First-principles data

1. Co (Fm-3m, no. 225), C atom adsorption on the (111) surface, unreconstructed, B step (close-packed, triangular microfacet), vicinal (332), terrace width 11.3 Å, 1 C per 7.3 Å of step, C at the step bonded to 1 terrace, 1 step-edge and 2 step-foot Co: PBEsol (remark: converged only to about 0.04 eV) change in the work function from the clean surface's 0.09 eV
2. gaseous Ni(vtms)(CO)3, name: tricarbonyl(vinyltrimethylsilane)nickel: G0W0@ωB97X-D3(BJ)//ωB97X-D3(BJ) (remark: not checked against measurements) binding energy of occupied level 19 (counted from the highest, with levels of like energy grouped) 19.1 eV, binding energy of occupied level 20 (counted from the highest, with levels of like energy grouped) 19.3 eV, binding energy of occupied level 21 (counted from the highest, with levels of like energy grouped) 22.1 eV, binding energy of occupied level 22 (counted from the highest, with levels of like energy grouped) 23.0 eV, binding energy of occupied level 23 (counted from the highest, with levels of like energy grouped) 24.3 eV, binding energy of occupied level 24 (counted from the highest, with levels of like energy grouped) 34.8 eV
3. rutile TiO2 (P42/mnm), Rh on Ti's site, net spin 2 μB at charge +1 and 1 μB at charge 0, in a metastable form at charge +1 and 0: DD-r2SCAN (remark: depends on the cell's size) mass-weighted displacement ΔQ between the charge states (+1/0) 1.72 amu^½ Å, largest displacement of an atom between the charge states (+1/0) 0.10 Å
4. rutile GeO2, Ni_Ge, total magnetic moment 1 μB for q = -1 and 2 μB for q = -2: DD-r2SCAN mass-weighted displacement ΔQ between the charge states (-1/-2) 1.20 amu^½ Å, largest displacement of an atom between the charge states (-1/-2) 0.11 Å